1. CuAg3In4Te8 (space group Cm): PBEsol calculated electronic band gap 0.0 eV